DFT results

WS2 on BiClTe; r2SCAN+rVV10 with HSE06 band edges; conduction band lineup (WS2 measured from BiClTe) 0.631 eV
Ta (110) bonded to tetragonal zirconia-type ZrO2 (101); r2SCAN+rVV10 with HSE06 band edges; ΦBn 1.43 eV
Nb(110) on LiF(001) (rock salt structure); r2SCAN+rVV10; interfacial distance 2.59 Å
In0.25Ga0.75As/In0.3125Al0.5625Ga0.125As on InP(001); HSE06 + SOC; conduction band lineup (In0.3125Al0.5625Ga0.125As measured from In0.25Ga0.75As) 0.547 eV; valence band lineup (In0.25Ga0.75As measured from In0.3125Al0.5625Ga0.125As) 0.321 eV; calculated bandgap of In0.25Ga0.75As 0.609 eV; calculated bandgap of In0.3125Al0.5625Ga0.125As 1.48 eV
cubic SrPd2 (111) deposited on hexagonal CuS (0001); r2SCAN+rVV10; ideal work of separation 1.83 J/m2; shortest distance across the interface 2.29 Å; CPD -2.80 eV
wurtzite-derived Zn2PN3 (100) deposited on cubic AlP (110); r2SCAN+rVV10; ideal work of separation 1.16 J/m2; shortest distance across the interface 1.79 Å; interface dipole Δ -1.23 eV
cubic RuAl (100)/orthorhombic LaOS (110) contact, lattice match 2; r2SCAN+rVV10 with HSE06 band edges (remark: this method failed a lab check: a barrier's change between two metals on one substrate); ΦBn 1.40 eV; ΦBp 1.12 eV
I-42d ZnSnP2(110) on Pm-3m CsHgF3(110); r2SCAN+rVV10 with HSE06 band edges; valence band lineup (ZnSnP2 measured from CsHgF3) 1.75 eV; conduction band lineup (ZnSnP2 measured from CsHgF3) 1.13 eV
rhombohedral BiFeO3 (11-20)/rhombohedral BaTiO3 (11-20) interface; r2SCAN+rVV10 with HSE06 band edges; valence band lineup (BiFeO3 measured from BaTiO3) 0.687 eV; conduction band lineup (BiFeO3 measured from BaTiO3) 0.401 eV
Re (0001) bonded to WC-terminated W2C (110); r2SCAN+rVV10; ideal work of separation 5.23 J/m2; W_adh (upper limit 2 × metal surface energy) 5.23 J/m2; Young contact angle θY 50.9 degrees; interfacial distance 1.41 Å
cubic TiW (111) [bcc (111)] deposited on cubic Si (111); r2SCAN+rVV10; shortest distance across the interface 2.38 Å; interface dipole Δ -0.224 eV
Al3Lu on amorphous Al2O3; DFT (r2SCAN) (remark: a learned potential made the glass); vacuum work function of the separated metal slab 3.65 eV; unrelaxed work of separation 1.82 J/m2